{"formula": "Cs2BiOF5", "sg": "I4mm, No. 107", "xc": "a learned potential, on a structure that the potential relaxed and DFT didn't", "volume by a learned potential, on a structure that it relaxed and DFT didn't [Å³ per atom]": 21.52, "formation energy by a learned potential, on a structure that it relaxed and DFT didn't [eV per atom]": -2.259, "energy above rivals by a learned potential, on a structure that it relaxed and DFT didn't [meV per atom]": 146}
{"formula": "BaMnCl5", "sg": "P4/mmm", "xc": "r2SCAN+U", "volume [Å³/atom]": 30}
{"formula": "K3P", "sg": "P63/mmc", "xc": "hybrid DFT (HSE06)", "calculated least direct gap [eV]": 0.90, "density [g/cm³]": 1.75, "energy above competing phases [meV/atom]": -4}
{"formula": "Ca5SnBr6", "sg": "C2/m, No. 12", "xc": "DD-r2SCANH with spin-orbit coupling", "calculated band gap [eV]": 2.5}
{"formula": "Mn2O3 (manganese(III) oxide)", "sg": "R-3c, No. 167", "xc": "a learned potential, which relaxed it where DFT didn't", "volume, as a learned potential alone relaxes it [Å³ per atom]": 9.98, "formation energy, as a learned potential alone relaxes it [eV per atom]": -1.956, "energy above rivals, as a learned potential alone relaxes it [meV per atom]": 84}
{"formula": "KNi3BiS2", "sg": "R-3m, No. 166", "xc": "DFT (r2SCAN)", "formation energy [eV/atom]": -0.3}
{"formula": "PaHfRh2", "sg": "Fm-3m, No. 225", "xc": "DFT (r2SCAN)", "volume [Å³/atom]": 19}
{"formula": "Rb5Co2S6", "sg": "C2/m", "xc": "DFT (r2SCAN)", "volume [Å³/atom]": 32}